Calculated properties

With DFT-PBEsol, we obtain for GaAlSeSTe (Cc) (remark: doubtful) a directionally averaged hole effective mass (harmonic mean) of 1.628 m₀. Calculations on a (010)-oriented surface of In5As2Sb3 (Cm) (4.5 Å film) with HSE12 (remark: doubtful: it includes the strain energy of another functional's geometry) yield a surface formation energy of 0.38 J/m^2. With r²SCAN+rVV10, we obtain for Bi2Ni (Pa-3) a calculated band-gap energy of 0.00 eV. With DFT (LDA), we obtain for a Mo dopant on a Hf site (Mo_Hf) in 1T-hafnium diselenide (P-3m1) (1 in 9) (remark: doubtful: the moment doesn't fit the electron count, so bands are partly filled on this k-mesh) a net spin magnetisation per cell of 0.803 μB and a maximum local spin moment of 0.532 μB. With DFT-PBEsol, we obtain for a (10-10)-oriented surface of Fe3Y2Si (P63/mmc) (4.4 Å film) (remark: doubtful: the result may have an error that comes from the set-up or the analysis) a maximum local spin moment of 2.313 μB. Calculations on a (100)-oriented surface of Sn4CoMn (I422) (6.4 Å film) with MACE-MPA-0 (machine-learned potential) yield a surface formation energy of 0.70 J/m^2. With DFT (r2SCAN), we obtain for Mg6Ba2Ge3 (P-62m) an enthalpy of formation of -0.40 eV atom⁻¹. With MACE-MPA-0 (machine-learned potential), we obtain for a N dopant on an O site (N_O) in cubic antiperovskite SnBa3O (1 in 8) a substitutional energy of 4.11 eV.